r²SCAN gives ordered Cd0.25Zn0.75WO4 (P2, No. 3) (under biaxial strain of +2% in the (100) plane, other dimensions fixed) (remark: without LO-TO splitting) an ω_max(Γ) of 887 cm^-1.
r²SCAN+D3(BJ) gives ordered Zr1.5Ti0.5PTe2 (Pm, No. 6) (at the lattice parameters of Zr3TiP2Se4) (remark: without LO-TO splitting) an ω_max(Γ) of 410 cm^-1.
HSE predicts that Ag1 Au1 In1 Sn1 (I-4m2, No. 119) (remark: without LO-TO splitting) has an ω_max(Γ) of 136 cm^-1.
PET-MAD-S 1.6 (machine-learned potential) gives Cu2CdTiS4 (I-42m) (remark: without LO-TO splitting) an ω_max(Γ) of 399 cm^-1.
GGA-PBEsol gives C1 Hf2 O1 (P4/nmm, No. 129) (remark: without LO-TO splitting) an ω_max(Γ) of 590 cm^-1.
PET-OMat-S (machine-learned potential) gives Ag2 Ni1 Sn2 (P-6m2, No. 187) (at the lattice parameters of NiCu2Sn2) (remark: without LO-TO splitting) an ω_max(Γ) of 288 cm^-1.
r²SCAN predicts that As2 B3 Sb1 (Imm2, No. 44) (remark: without LO-TO splitting) has an ω_max(Γ) of 684 cm^-1.
GGA-PBEsol predicts that Cu1 Mg1 Ni1 Sn1 (F-43m, No. 216) (remark: without LO-TO splitting) has an ω_max(Γ) of 267 cm^-1.
HSE predicts that Cu2 Sb2 Th1 (P-3m1, No. 164) (remark: without LO-TO splitting) has an ω_max(Γ) of 194 cm^-1.
GGA-PBEsol predicts that Mo1 Ta1 W3 (I4mm, No. 107) (remark: without LO-TO splitting) has an ω_max(Γ) of 254 cm^-1.
r²SCAN gives ordered Ba0.5Sr0.5LaPt4 (Immm, No. 71) (remark: without LO-TO splitting) an ω_max(Γ) of 184 cm^-1.
rev-vdW-DF2 predicts that ordered In0.5Ga0.5As0.25Sb0.75 (Pmm2, No. 25) (remark: without LO-TO splitting) has an ω_max(Γ) of 250 cm^-1.
PET-OMat-S (machine-learned potential) gives VRh (Pm-3m) (remark: without LO-TO splitting) an ω_max(Γ) of 87 cm^-1.
GGA-PBEsol gives ordered In0.8Al0.2P0.8As0.2 (Imm2, No. 44) (under biaxial strain of +3% in the (010) plane, other dimensions fixed) (remark: without LO-TO splitting) an ω_max(Γ) of 365 cm^-1.
GGA-PBEsol gives cobalt digermanide (Cmce, No. 64) (remark: without LO-TO splitting) an ω_max(Γ) of 299 cm^-1.
r²SCAN predicts that Al1 Mg1 Sc1 Y1 (F-43m, No. 216) (remark: without LO-TO splitting) has an ω_max(Γ) of 261 cm^-1.
r²SCAN predicts that Ag2 Cd1 Se4 (I41/a, No. 88) (at 6 GPa) (remark: without LO-TO splitting) has an ω_max(Γ) of 238 cm^-1.
HSE predicts that Mo1 Ni5 (Cmmm, No. 65) (remark: without LO-TO splitting) has an ω_max(Γ) of 275 cm^-1.
GGA-PBEsol predicts that Hf1 Ni6 Ta1 (P-6m2, No. 187) (remark: without LO-TO splitting) has an ω_max(Γ) of 270 cm^-1.
PET-MAD-S 1.6 (machine-learned potential) predicts that Mg3Cu2 (P-3m1) (remark: without LO-TO splitting) has an ω_max(Γ) of 292 cm^-1.
r²SCAN+D3(BJ)-ATM gives Au1 Br4 Cs5 (I4/mmm, No. 139) (remark: without LO-TO splitting) an ω_max(Γ) of 94 cm^-1.
r²SCAN gives Cu1 Ni1 V1 (P-6m2, No. 187) (at the lattice parameters of VPtNi) (remark: without LO-TO splitting) an ω_max(Γ) of 249 cm^-1.
DFT-LDA predicts that ordered KSnP0.5Sb0.5 (P3m1, No. 156) (remark: without LO-TO splitting) has an ω_max(Γ) of 280 cm^-1.
DFT-LDA predicts that sodium gallate (R-3m, No. 166) (under biaxial strain of +3% in the (0001) plane) (remark: without LO-TO splitting) has an ω_max(Γ) of 542 cm^-1.
GGA-PBEsol predicts that C1 Cr2 La1 Si2 (P4/mmm, No. 123) (under uniaxial strain of +1% in the [001] direction) (remark: without LO-TO splitting) has an ω_max(Γ) of 557 cm^-1.
GGA-PBEsol predicts that Au2 Hg1 Pb1 Te4 (I-42m, No. 121) (remark: without LO-TO splitting) has an ω_max(Γ) of 143 cm^-1.
SevenNet-l3i5 (machine-learned potential) gives Li1 Sb1 Sr1 (P-6m2, No. 187) (remark: without LO-TO splitting) an ω_max(Γ) of 329 cm^-1.
r²SCAN gives ordered KSrAs0.5P0.5 (P-4m2, No. 115) (remark: without LO-TO splitting) an ω_max(Γ) of 201 cm^-1.
r²SCAN predicts that In5P2AsSb2 (I-4m2) (remark: without LO-TO splitting) has an ω_max(Γ) of 300 cm^-1.
r²SCAN predicts that Mg1 Ni1 P1 (P-6m2, No. 187) (remark: without LO-TO splitting) has an ω_max(Γ) of 416 cm^-1.
r²SCAN gives Rb4HClBr2 (P2/m) (-2% uniaxial strain along [001]) (remark: without LO-TO splitting) an ω_max(Γ) of 464 cm^-1.
GGA-PBEsol predicts that Ba1 Bi2 O2 Sr1 Te3 (Cm, No. 8) (at the lattice parameters of BaSrBi2O2Se3) (remark: without LO-TO splitting) has an ω_max(Γ) of 495 cm^-1.